Calculated properties

Compound; Symmetry; System; Method; Remark; Density of states N(E) averaged over approximately EF ± 0.2 eV [states/eV per atom]
PtNiGe; Pmmn; (100) surface, 4.2 Å film; DFT-r2SCAN; doubtful; 0.551